Simulation summary

[r²SCANh] C4H20Cl6Ir2O6 [P-1, No. 2], (001) plane strained biaxially by +1.6%, remaining dimensions unchanged: calculated Eg (direct) = 3.433 eV
[PBEsol] URhIn [P-62m], +1.5% biaxial strain in the (0001) plane, other dimensions held: mean nearest-neighbour distance = 2.823 Å, minimum distance from U to its nearest neighbors = 2.988 Å, longest U–X distance (X = first-shell neighbor) = 3.336 Å
[rVV10] SO4 [C2/c, No. 15]: largest atomic spin magnetic moment = 0.406 μB
[PBEsol] Zn2Au7 [P-31m, No. 162], in the unit cell of Au7Ni2: density of states N(E) averaged over approximately EF ± 0.2 eV = 0.305 states/eV per atom